compound & space group & system & method & remark & result \\
\hline
rhombohedral CsLiTlBi & R3m, no. 160 & - & DFT (PBEsol) & - & V/N 36.2 Å³/atom \\
orthorhombic BeMg₂SeTe₂ & Imm2, no. 44 & +2.4% biaxial strain in (010), no Poisson relaxation & DFT (r2SCAN) & - & threshold energy for strong absorption (10 per micrometer) 3.925 eV; reflectance (589 nm) 18.79 %; RI at 589 nm 2.530; extinction coefficient κ (λ = 589 nm) 0.000; RI at 193 nm 1.932; extinction coefficient κ (λ = 193 nm) 2.328 \\
tetragonal Cs₂HfClBr₅ & I4mm, no. 107 & - & TPSSh & - & V/N 39.1 Å³/atom \\
monoclinic Au₇Ag₂In₂ & C2/m, no. 12 & +1% strain applied along the [001] axis & WC & - & mean density of states in a window of roughly ±0.4 eV centred on EF 0.285 states/eV per atom \\
LiAlC & P63/mmc & - & DFT (PBEsol) & - & V/N 11.7 Å³/atom \\
trigonal In₃Al₃Sb₂As₄ & P3m1, no. 156 & - & optB88-vdW & - & V/N 28.5 Å³/atom \\
monoclinic CuGaTeS & Cc, no. 9 & biaxially strained by +1% in the (001) plane & hybrid DFT (HSE06) & - & computed bandgap 1.66 eV \\
Sc8Pt4Cu2ZnCd & P2/m & -0.8% biaxial strain in the (001) plane & r2SCAN+SOC & - & mean density of states in a window of roughly ±0.4 eV centred on EF 0.563 states/eV per atom \\
rhombohedral RbTmSe₂ & R3̄m, no. 166 & - & hybrid DFT (HSE06) & - & largest local magnetic moment (spin contribution) 1.955 Bohr magnetons \\
orthorhombic Sc₄BiSe₃ & Pmmm, no. 47 & - & DFT (r2SCAN) & - & formation enthalpy -1.53 eV/atom \\
stishovite (SiO2) & P42/mnm & - & non-SCC DFTB (tight binding) & - & structural energy difference relative to the P3121 form 164.2 meV atom⁻¹ \\
orthorhombic B₄NAsSb₂ & Amm2, no. 38 & - & DFT (r2SCAN) & - & V/N 13.9 Å³/atom \\
C12H4I4Se2S4 & P-1 & at 2 GPa & BEEF-vdW & - & V/N 17.3 Å³/atom \\
TaNbNiAl & F-43m & - & PET-OMat-S (machine-learned potential) & - & V/N 15.7 Å³/atom \\
hexagonal MnFeGe & - & - & PBEsol+DMFT & - & largest long-lived d-shell local moment in the paramagnetic state 3.180 Bohr magnetons; max. d-shell μ_inst 3.413 Bohr magnetons \\
In2TiBr2I4 & C2/m & - & DFT (PBEsol) & - & effective mass of electrons 1.11 m_e \\
trigonal Sr₃Al₃Si₂SbO₁₄ & P321, no. 150 & +1.5% biaxial strain in (0001), no Poisson relaxation & hybrid DFT (HSE06) & - & average nearest-neighbor distance 1.819 Å; shortest Sb–X distance (X in the first shell) 1.983 Å; d_max from Sb to its first coordination shell 1.983 Å \\
Ca3Sc2O7 & I4/mmm & - & AM05 & doubtful: it includes the strain energy of another functional's geometry & formation enthalpy -2.67 eV/atom \\
rhombohedral ordered Sn₀.₅Ge₀.₅Se₀.₅Te₀.₅ & R3m, no. 160 & - & HISS & - & computed bandgap 0.41 eV \\
tetragonal YMnRh₂ & P4/mmm, no. 123 & - & DFT (PBEsol) & - & formation enthalpy -0.38 eV/atom \\
rhombohedral YBO₃ & R3̄c, no. 167 & - & DFT (PBEsol) & - & isotropic aggregate VS 3.699 km/s; Debye temperature from elastic wave velocities 543.1 K \\
GeGa₂Se₄ & - & two-dimensional (2D) nanosheet & hybrid DFT (HSE06) & doubtful: this k-mesh is coarse for a metal & work function 5.25 eV \\
Ag2SiSeTe2 & Cmc21 & +1.6% biaxial strain in the (100) plane & DFT (r2SCAN) & - & d_max from Si to its first coordination shell 2.484 Å; strain along the (100) plane normal -1.882 % \\
tetragonal Na₄TeO₅ & I4, no. 79 & biaxially strained by +0.5% in the (110) plane & DFT (PBEsol) & - & E_strained − E_unstrained 0.196 meV atom⁻¹; mean in-plane stress σ∥ (positive = tensile) 0.479 GPa \\